Compound, System, Theory, Remark, Result
otherwise H-covered Si(001)-2×1 with rebonded SB steps, "reaction H2S(g) → SH* + H* (dissociative adsorption) at two neighbouring rebonded atoms at a step's foot (bare Si and bare Si), 4.73 nm² cell", r²SCAN+rVV10, this method missed its lab check on barriers; a lower path may exist; the saddle may be that of another motion, activation barrier (from the adsorbed state) 0.02 eV; transition-state energy (relative to the separated reactants) -0.55 eV; reverse barrier 2.32 eV
clean Ta(110), surface Ta atom (bonded to 14 Ta; 2.2 Å below the surface's top heavy atom; one of 16 alike), PBEsol ΔSCF on r²SCAN+rVV10 geometries, -, "core-level Ta 4f7/2 binding energy (from the Fermi level, calibrated to one measured line) 21.59 eV; core-level Ta 4f7/2 binding-energy shift (relative to the substrate's own line) 0.02 eV"